Relaxed structures from a DFT study of randomly placed Zr atoms on Ru sites in Ru (P63/mmc); 6.2 per 100 lattice sites

They can include metastable forms, forms that only their symmetry keeps from distorting, and reference structures, such as a clean host or a free molecule. Many lattices were held, and may come from another functional. Learned potentials proposed many of the starting structures, and made any amorphous part.

A periodic cell (180 Ru and 12 Zr atoms), relaxed in PBEsol with the lattice free:
192
Lattice="5.4215 -9.3923 -8.597 10.8311 -0.0014 8.5911 -5.4142 -9.3826 8.591" pbc="T T T"
Ru 5.438 -10.897 -5.367
Ru 4.063 -8.605 -5.436
Ru 6.759 -8.61 -5.427
Ru 5.432 -12.522 -3.256
Ru 4.005 -10.157 -3.313
Ru 9.49 -10.21 -3.29
Ru 6.84 -10.133 -3.306
Ru 5.419 -7.863 -3.303
Ru 2.713 -7.79 -3.287
Ru 8.095 -7.792 -3.301
Ru 3.993 -5.524 -3.334
Ru 2.683 -12.514 -3.176
Zr 5.429 -10.919 -1.173
Zr 9.505 -8.562 -1.173
Zr 2.715 -15.665 -1.092
Ru 6.83 -13.378 -1.128
Ru 1.322 -13.278 -1.076
Ru 4.041 -13.305 -1.145
Ru 8.145 -11.04 -1.124
Ru 10.888 -10.992 -1.11
Zr 1.372 -8.697 -1.073
Ru 4.064 -8.583 -1.088
Ru 6.779 -8.582 -1.063
Ru 12.245 -8.619 -1.086
Ru 2.727 -6.221 -1.065
Zr 5.403 -6.209 -1.107
Ru 8.173 -6.196 -1.103
Ru 1.367 -3.856 -1.083
Ru 2.682 -11.026 -1.043
Ru 3.986 -3.872 -1.011
Ru 0.023 -17.207 1.047
Ru 2.671 -12.531 1.05
Ru 12.239 -10.147 1.031
Ru 0.028 -3.121 1.015
Ru 5.397 -3.116 1.001
Ru 2.71 -17.25 1.11
Ru 1.329 -14.859 1.104
Ru 4.083 -14.925 1.126
Ru 6.81 -14.929 1.068
Ru 8.164 -12.59 1.068
Ru 10.851 -12.59 1.058
Ru -0.001 -12.533 1.108
Ru 1.36 -10.218 1.148
Ru 14.896 -10.19 1.051
Ru 3.987 -10.112 1.142
Ru 6.745 -10.09 1.143
Ru 5.402 -7.864 1.135
Ru 2.726 -7.779 1.127
Ru 8.073 -7.762 1.11
Ru 10.884 -7.764 1.116
Ru 13.537 -7.824 1.072
Ru 1.369 -5.468 1.147
Ru 6.773 -5.472 1.098
Ru 9.478 -5.479 1.083
Ru 2.691 -3.118 1.096
Ru 1.351 -0.772 1.064
Zr 5.43 -12.549 1.173
Zr 9.476 -10.214 1.169
Ru -0.021 -7.847 1.191
Ru 4.033 -5.449 1.168
Ru -1.39 -13.311 3.142
Ru 13.536 -6.274 3.149
Ru 4.081 -17.987 3.235
Ru 2.727 -15.659 3.158
Ru 8.132 -15.655 3.235
Ru 0 -15.645 3.227
Ru 5.427 -15.633 3.212
Ru 1.385 -13.292 3.181
Ru 9.478 -13.301 3.219
Ru 12.138 -13.313 3.192
Ru -0.005 -10.938 3.2
Ru 13.518 -10.914 3.175
Ru -1.359 -8.618 3.237
Ru 1.365 -8.618 3.224
Ru 9.448 -8.572 3.245
Ru 12.183 -8.627 3.214
Ru 0.035 -6.306 3.232
Ru 5.381 -6.299 3.217
Ru 8.15 -6.299 3.24
Ru 10.828 -6.23 3.237
Zr -1.369 -3.912 3.2
Ru 1.404 -3.906 3.22
Zr 6.791 -3.901 3.232
Ru 9.542 -3.892 3.201
Ru 2.699 -1.566 3.171
Ru 5.414 -1.515 3.205
Ru 4.041 -13.323 3.298
Ru 6.822 -13.332 3.298
Ru 2.717 -10.976 3.255
Ru 8.074 -10.998 3.302
Ru 10.857 -10.994 3.267
Ru 5.405 -10.914 3.305
Ru 4.064 -8.604 3.289
Ru 6.781 -8.6 3.28
Ru 2.713 -6.251 3.274
Ru 4.016 -3.9 3.251
Ru 5.474 -17.186 5.28
Ru 1.431 -14.899 5.268
Ru 12.166 -14.849 5.295
Ru -2.764 -12.494 5.347
Ru 9.481 -10.166 5.349
Ru 12.192 -10.207 5.308
Ru -2.716 -7.875 5.306
Ru 10.812 -7.834 5.271
Ru -1.343 -5.504 5.34
Ru 1.349 -5.488 5.339
Ru 12.216 -5.456 5.29
Ru 9.421 -5.441 5.298
Ru 8.131 -17.215 5.368
Ru 4.09 -14.878 5.392
Ru 6.788 -14.878 5.377
Ru 9.479 -14.877 5.358
Zr -0.008 -12.548 5.39
Ru 2.764 -12.506 5.37
Ru 5.435 -12.535 5.353
Ru 8.142 -12.522 5.405
Ru 10.822 -12.54 5.386
Ru 4.052 -10.162 5.411
Ru -1.377 -10.131 5.354
Ru 1.385 -10.127 5.359
Ru 6.792 -10.145 5.401
Ru -0.003 -7.832 5.394
Ru 2.696 -7.816 5.36
Ru 5.425 -7.817 5.372
Ru 8.122 -7.814 5.402
Ru 4.074 -5.462 5.38
Ru 6.764 -5.51 5.43
Ru 10.823 -3.166 5.383
Ru 2.713 -3.132 5.367
Ru 5.389 -3.123 5.391
Ru 8.156 -3.104 5.433
Ru 6.76 -0.759 5.363
Ru 2.686 -10.957 7.442
Ru 9.492 -17.978 7.498
Ru 8.129 -15.652 7.504
Ru 10.779 -15.658 7.519
Ru 5.455 -15.571 7.526
Ru 4.093 -13.286 7.52
Ru 6.792 -13.298 7.503
Ru 9.481 -13.322 7.508
Ru 5.449 -10.969 7.459
Ru 8.131 -10.955 7.515
Ru 10.786 -11.02 7.521
Ru -2.703 -10.939 7.493
Ru -4.1 -8.651 7.503
Ru -1.311 -8.643 7.536
Ru 1.375 -8.609 7.519
Ru 4.072 -8.575 7.477
Ru 6.757 -8.607 7.533
Ru 9.411 -8.642 7.511
Ru 0.075 -6.267 7.523
Ru 2.72 -6.269 7.506
Ru 5.407 -6.266 7.522
Ru 8.05 -6.274 7.546
Zr 10.793 -6.188 7.492
Ru 4.063 -3.923 7.535
Ru 6.768 -3.922 7.475
Ru 9.449 -3.854 7.543
Ru 10.838 -1.555 7.503
Ru 8.116 -1.528 7.501
Ru 1.416 -13.25 7.588
Ru 0.01 -10.908 7.552
Ru 9.479 -14.886 9.64
Ru 5.458 -12.558 9.649
Ru 2.744 -12.52 9.629
Ru 8.132 -12.504 9.641
Ru 9.479 -10.169 9.639
Ru 8.069 -3.091 9.609
Ru 6.785 -14.85 9.668
Ru -1.353 -10.169 9.679
Ru 1.319 -10.169 9.691
Zr 4.086 -10.16 9.665
Ru 6.84 -10.175 9.674
Ru 0.009 -7.819 9.662
Ru 2.695 -7.785 9.667
Ru 5.458 -7.787 9.68
Ru 8.135 -7.832 9.665
Ru 4.067 -5.485 9.66
Ru 6.779 -5.472 9.688
Ru 9.47 -5.482 9.659
Ru 6.781 -13.272 11.787
Ru 8.148 -10.962 11.817
Ru 1.384 -8.612 11.785
Ru 6.759 -8.621 11.791
Ru 5.408 -6.27 11.809
Ru 8.085 -6.323 11.839
Ru 5.451 -10.97 11.875
Ru 2.71 -10.89 11.871
Ru 4.076 -8.573 11.873
Ru 4.068 -10.156 13.954
Ru 6.778 -10.161 13.957
Ru 5.446 -7.805 13.974

A periodic cell (180 Ru and 12 Zr atoms), relaxed in PBEsol with the lattice free:
192
Lattice="-8.117 9.3917 -4.2934 -2.7053 4.696 12.8797 10.8399 9.406 -0.0011" pbc="T T T"
Ru -6.743 8.647 -3.309
Ru 2.666 15.675 -3.314
Ru 1.339 18.001 -3.25
Ru -5.401 10.981 -3.234
Ru -2.712 10.976 -3.246
Ru -4.047 13.312 -3.225
Ru -1.353 13.316 -3.246
Ru 0.01 15.665 -3.229
Zr -4.01 5.417 -1.174
Ru -5.341 7.933 -1.171
Ru -1.267 5.473 -1.071
Ru 1.375 5.482 -1.067
Ru 2.721 7.73 -1.071
Ru -0.024 7.773 -1.091
Ru -2.682 7.897 -1.086
Ru -6.714 10.243 -1.09
Ru -4.065 10.208 -1.103
Ru -1.392 10.179 -1.103
Zr 1.273 10.167 -1.061
Zr 4.171 10.213 -1.088
Ru -5.396 12.529 -1.116
Ru -2.702 12.542 -1.07
Ru -0.03 12.584 -1.099
Ru 1.315 14.836 -1.092
Ru 4.034 14.826 -1.073
Ru -1.36 14.887 -1.102
Ru -0.035 17.211 -1.089
Zr 2.772 17.221 -1.055
Ru -2.621 3.09 -1.005
Ru 6.85 10.122 -0.993
Ru 5.475 12.511 -1.005
Ru 2.643 12.57 -1.005
Ru -1.313 8.624 1.037
Ru -4.003 8.652 1.05
Ru -8.117 10.931 1.006
Ru -2.719 10.949 1.002
Ru -6.727 13.336 0.996
Ru -4.074 13.349 0.999
Ru -1.345 13.345 1.004
Ru -0.01 15.675 1.038
Zr 5.286 15.757 1.032
Ru 0.019 1.573 1.1
Ru -1.359 3.932 1.1
Ru 1.367 3.917 1.071
Ru -2.612 6.312 1.07
Ru 0.031 6.26 1.099
Ru 2.726 6.259 1.064
Ru 5.409 6.257 1.093
Ru 1.381 8.558 1.126
Ru 4.052 8.571 1.141
Ru 6.763 8.588 1.078
Ru -6.776 8.729 1.129
Ru 8.165 10.943 1.081
Ru -5.414 10.998 1.081
Ru 4.065 13.228 1.095
Ru 6.804 13.235 1.119
Ru 1.336 13.311 1.05
Ru -2.704 15.645 1.077
Ru 2.582 15.634 1.144
Ru -1.341 17.996 1.073
Ru 5.462 10.916 1.166
Ru -0.042 10.993 1.158
Ru 2.719 10.972 1.172
Ru 1.339 18.024 1.15
Ru 0.005 3.139 3.22
Ru -1.273 5.49 3.223
Ru 1.371 5.5 3.205
Ru 4.062 5.498 3.205
Ru -0.011 7.82 3.239
Ru 5.422 7.819 3.24
Ru -2.69 7.876 3.214
Ru -4.09 10.146 3.214
Ru -1.357 10.086 3.17
Ru 1.366 10.142 3.171
Ru 4.077 10.16 3.234
Ru 9.474 10.2 3.203
Ru 5.408 12.441 3.197
Ru -5.397 12.534 3.21
Zr -2.688 12.524 3.229
Ru 2.66 12.507 3.222
Ru 8.176 12.455 3.227
Zr -8.102 12.551 3.191
Ru 0.051 12.578 3.168
Ru -4.069 14.94 3.212
Ru -1.332 14.944 3.211
Ru 4.012 14.876 3.211
Ru -2.699 17.232 3.219
Ru 0.003 17.221 3.225
Ru 2.735 17.246 3.194
Ru 1.332 19.549 3.242
Zr -4.025 5.427 3.311
Ru 2.721 7.815 3.257
Ru -5.413 7.913 3.278
Ru -6.745 10.163 3.264
Ru 6.812 10.151 3.26
Ru 1.33 14.872 3.256
Ru -1.39 3.93 5.297
Ru -0.006 15.667 5.349
Ru 2.663 15.723 5.341
Ru -1.363 18.019 5.347
Ru -2.659 6.302 5.42
Ru 0.026 6.255 5.396
Ru 2.716 6.264 5.352
Ru -4.031 8.62 5.368
Ru -1.359 8.567 5.382
Ru 1.375 8.555 5.371
Ru 4.063 8.606 5.375
Ru -2.77 10.935 5.442
Ru 2.746 10.89 5.381
Ru 5.452 10.889 5.398
Ru -8.107 10.955 5.397
Ru -5.408 10.994 5.352
Zr -0.022 10.974 5.351
Ru 8.146 10.967 5.379
Ru -9.503 13.333 5.412
Ru -6.727 13.339 5.426
Ru -4.07 13.333 5.429
Zr 4.076 13.304 5.36
Ru 6.841 13.255 5.43
Ru -1.359 13.401 5.439
Ru 1.327 13.376 5.392
Ru -5.41 15.678 5.372
Ru -2.704 15.667 5.352
Ru 5.426 15.743 5.43
Ru -4.058 18.008 5.361
Ru 1.372 18.029 5.387
Ru 4.058 18.049 5.361
Ru 0.015 20.367 5.353
Ru -5.385 7.893 7.448
Ru 6.81 14.854 7.429
Ru -0.018 17.229 7.425
Ru 2.745 17.226 7.437
Ru 1.364 19.599 7.444
Ru -1.359 5.537 7.534
Ru 1.395 5.548 7.521
Ru 0.002 7.841 7.519
Ru 2.714 7.834 7.537
Ru -6.765 10.199 7.533
Ru -4.057 10.173 7.516
Ru 4.064 10.182 7.511
Ru 6.791 10.179 7.543
Ru -8.105 12.549 7.453
Ru -5.401 12.545 7.513
Ru -2.702 12.525 7.484
Ru -6.76 14.903 7.511
Ru -4.063 14.894 7.499
Ru -1.382 14.884 7.519
Ru 1.363 14.876 7.516
Ru 4.065 14.858 7.493
Ru -5.41 17.229 7.525
Ru -2.709 17.241 7.465
Ru -1.343 19.56 7.498
Ru 0.017 21.923 7.536
Ru -2.715 7.836 7.564
Ru -1.368 10.155 7.586
Ru 1.389 10.151 7.576
Ru 0.003 12.542 7.554
Ru 2.683 12.475 7.558
Ru 5.448 12.515 7.602
Ru 8.091 12.519 7.562
Ru -0.031 15.628 9.53
Ru -5.366 11.011 9.573
Ru 0.01 10.951 9.636
Ru -8.125 11.055 9.587
Ru -6.748 13.331 9.625
Ru -4.029 13.334 9.637
Ru -1.36 13.278 9.618
Ru 1.342 13.278 9.635
Ru 4.034 13.255 9.646
Ru 2.716 15.628 9.575
Ru -2.741 15.691 9.586
Zr 5.442 15.664 9.649
Ru -1.404 18.006 9.63
Ru 4.121 18.034 9.564
Ru -2.642 6.281 9.684
Ru 0.016 6.257 9.654
Ru -1.345 8.599 9.683
Ru 1.362 8.598 9.677
Ru -4.021 8.663 9.682
Ru 2.72 10.941 9.693
Ru 5.423 10.95 9.693
Ru -2.7 10.97 9.66
Ru 6.794 13.267 9.694
Zr 1.377 17.993 9.678
Ru -1.329 5.517 11.808
Ru -2.693 7.822 11.835
Ru 0.018 7.826 11.793
Ru 1.356 10.164 11.799
Ru 4.069 10.174 11.794
Ru 2.739 12.466 11.816
Ru 5.424 12.514 11.792
Ru 6.837 14.87 11.847

A periodic cell (180 Ru and 12 Zr atoms), relaxed in PBEsol with the lattice free:
192
Lattice="1.3588 -2.3464 12.8894 -12.1987 -7.0496 -0.0049 6.7642 -11.7299 -4.293" pbc="T T T"
Ru -2.726 -17.219 -3.253
Ru -1.369 -14.873 -3.267
Ru 1.271 -14.914 -3.312
Ru -5.428 -17.249 -3.232
Ru -4.082 -14.865 -3.21
Zr 2.699 -12.564 -3.202
Ru -0.08 -12.496 -3.207
Ru 5.469 -12.521 -3.218
Ru 4.09 -10.141 -3.205
Ru -2.702 -15.664 -1.181
Ru -4.099 -13.262 -1.181
Ru -8.132 -10.914 -1.153
Ru -4.07 -17.98 -1.096
Ru -5.452 -15.67 -1.148
Ru -0.074 -15.624 -1.084
Ru -6.732 -13.327 -1.099
Ru -1.42 -13.325 -1.137
Ru 1.288 -13.219 -1.057
Ru -5.444 -10.962 -1.075
Ru 5.415 -10.953 -1.099
Ru -2.719 -10.933 -1.084
Ru -0.015 -10.922 -1.149
Ru -6.778 -8.592 -1.075
Ru -4.082 -8.599 -1.118
Ru -1.365 -8.576 -1.111
Ru 1.342 -8.613 -1.09
Ru 4.055 -8.581 -1.071
Ru -2.729 -6.265 -1.117
Ru 0.013 -6.259 -1.103
Ru 2.666 -6.284 -1.106
Ru 1.383 -3.923 -1.084
Ru 4.103 -13.22 -1.002
Ru 2.689 -10.916 -1.025
Ru -2.68 -3.165 0.92
Ru -2.73 -17.255 0.993
Ru -6.838 -14.924 1.044
Ru -2.761 -12.485 0.963
Ru -9.507 -10.124 1.038
Ru -4.101 -10.138 0.993
Ru -1.366 -10.097 0.962
Ru -2.728 -7.835 1.025
Ru 0 -7.828 1.044
Ru -4.058 -5.497 1.004
Ru -1.389 -5.521 0.971
Ru 1.296 -5.445 1.036
Ru 0.052 -3.086 0.979
Ru -5.452 -17.261 1.069
Zr -4.085 -14.865 1.061
Ru -1.343 -14.939 1.1
Zr -8.148 -12.513 1.076
Zr -0.06 -12.518 1.121
Ru 2.736 -12.502 1.063
Ru 5.421 -12.537 1.08
Ru -5.399 -12.444 1.08
Ru 4.045 -10.161 1.067
Ru -6.746 -10.117 1.057
Ru 1.355 -10.15 1.071
Ru 2.687 -7.878 1.063
Ru -10.83 -7.822 1.062
Ru -8.131 -7.834 1.061
Ru -5.441 -7.812 1.054
Ru -6.786 -5.471 1.069
Ru 1.338 -14.908 1.163
Ru -1.371 -8.556 3.147
Ru 0.041 -6.275 3.114
Zr -1.213 -3.834 3.11
Ru -4.104 -18.024 3.151
Zr -1.366 -18.002 3.217
Ru -5.423 -15.659 3.203
Ru 2.705 -15.673 3.231
Ru 0.004 -15.601 3.245
Ru -5.49 -10.953 3.203
Zr -2.692 -10.957 3.198
Ru 5.37 -10.982 3.158
Ru 2.693 -10.949 3.198
Ru -9.493 -8.604 3.202
Ru -6.756 -8.613 3.209
Ru -4.106 -8.562 3.197
Ru 1.382 -8.628 3.16
Ru 4.062 -8.6 3.209
Ru -2.72 -6.359 3.155
Ru -8.134 -6.268 3.214
Ru -5.447 -6.304 3.19
Zr -4.126 -3.887 3.21
Ru 1.457 -3.926 3.208
Ru 0.059 -1.47 3.237
Ru -2.727 -15.623 3.321
Ru -1.362 -13.386 3.313
Ru -6.746 -13.313 3.28
Ru -4.087 -13.305 3.285
Ru 1.385 -13.313 3.322
Ru 4.057 -13.276 3.279
Ru 6.778 -13.261 3.273
Ru -8.116 -10.882 3.255
Ru 0.058 -10.915 3.315
Ru 2.668 -6.289 3.269
Ru -6.827 -14.869 5.337
Ru -8.162 -12.499 5.291
Ru -5.392 -12.485 5.344
Ru -8.131 -7.875 5.299
Ru -6.743 -5.473 5.29
Ru -4.037 -19.604 5.375
Zr -5.439 -17.232 5.37
Ru 0.017 -17.2 5.42
Ru -1.363 -14.888 5.417
Ru 1.335 -14.871 5.402
Ru 4.029 -14.859 5.412
Ru -4.062 -14.82 5.399
Ru 5.407 -12.575 5.374
Ru -0.009 -12.516 5.367
Ru 2.719 -12.515 5.381
Ru -9.493 -10.17 5.381
Ru -6.767 -10.183 5.401
Ru -4.104 -10.153 5.435
Ru 1.382 -10.231 5.416
Ru 4.004 -10.167 5.362
Ru -2.8 -7.899 5.359
Zr 0.043 -7.899 5.38
Ru -10.831 -7.812 5.368
Ru -5.442 -7.841 5.394
Ru 2.779 -7.825 5.399
Ru -4.133 -5.514 5.429
Zr -1.448 -5.43 5.443
Ru 1.38 -5.424 5.371
Ru 0.066 -3.067 5.439
Ru -2.69 -17.195 5.472
Ru -2.717 -12.542 5.464
Ru -1.364 -10.221 5.461
Ru -2.735 -3.057 5.513
Ru -1.348 -18.003 7.508
Ru 2.668 -15.656 7.452
Ru -2.731 -15.65 7.536
Ru -0.003 -15.643 7.526
Zr -6.786 -13.308 7.518
Ru -1.348 -13.298 7.544
Ru 1.358 -13.302 7.525
Ru 4.063 -13.29 7.494
Ru 6.767 -13.296 7.529
Ru -2.716 -10.957 7.522
Ru 2.714 -10.968 7.522
Ru -8.147 -10.901 7.516
Ru -5.414 -10.909 7.534
Ru -0.003 -10.95 7.531
Ru -9.523 -8.657 7.519
Ru -6.75 -8.658 7.537
Ru 4.046 -8.665 7.523
Ru 2.642 -6.276 7.513
Ru 1.374 -3.935 7.518
Ru -4.051 -18.028 7.593
Ru -5.377 -15.674 7.595
Ru -4.018 -13.314 7.56
Ru 5.387 -10.964 7.589
Ru -4.066 -8.598 7.551
Ru -1.392 -8.605 7.593
Ru 1.389 -8.625 7.595
Ru -5.381 -6.278 7.555
Ru -2.72 -6.301 7.611
Ru -1.343 -3.87 7.612
Ru 0.03 -6.238 7.651
Ru -5.44 -17.22 9.641
Ru -1.361 -14.86 9.626
Ru -0.01 -12.503 9.625
Ru 2.672 -12.49 9.645
Ru -4.084 -14.846 9.653
Ru -8.173 -12.499 9.692
Ru -5.382 -12.497 9.696
Ru -2.714 -12.516 9.68
Ru -9.475 -10.167 9.68
Ru -6.769 -10.192 9.671
Ru -4.071 -10.168 9.675
Ru -1.367 -10.187 9.671
Ru 1.356 -10.182 9.685
Ru 4.045 -10.174 9.674
Ru -8.136 -7.869 9.731
Ru -5.438 -7.837 9.676
Ru -2.721 -7.835 9.708
Ru -0.006 -7.846 9.675
Ru 2.728 -7.794 9.662
Ru -4.073 -5.487 9.672
Ru -1.368 -5.486 9.664
Ru 1.381 -5.475 9.703
Ru 0.042 -3.113 9.679
Ru -6.787 -14.906 9.759
Ru -1.314 -3.91 11.729
Ru -8.114 -10.944 11.81
Ru -9.491 -8.608 11.836
Ru -6.765 -8.625 11.839
Ru -4.08 -8.605 11.81
Ru -5.425 -6.288 11.802
Ru -2.716 -6.266 11.804
Ru 0.024 -6.274 11.78
Ru 1.37 -3.889 11.78
